Computed values

## alpha-Al2O3 (#167), missing O atom, net spin 1 μB at charge -1 and 0 μB at charge -2
hybrid DFT (HSE06) results
remark: one charge is never the lowest (negative U)
ΔQ (-1/-2): 2.04 amu^½ Å
largest shift in atomic position between the relaxed -1 and -2 charge states: 0.26 Å

## amorphous In2O3, O atom (bonded to 4 In; 3.25 Å from the defect) at an O vacancy holding one H (charge +1; as H on metal; the missing O was bonded to 3 In; nearest metals In at 2.2 Å, In at 2.2 Å, In at 2.3 Å, In at 3.8 Å and In at 3.8 Å)
DFT (r2SCAN) results
remark: not checked against measurements; a learned potential made the glass; without the cell's charged background, about 0.2 eV higher per unit of positive charge; with the core hole its sign may differ
ΔEB(O 1s, initial state) with respect to the pristine-film O average: 0.08 eV
initial-state O 1s core-level binding energy shift relative to the same atom in the defect-free structure: 0.16 eV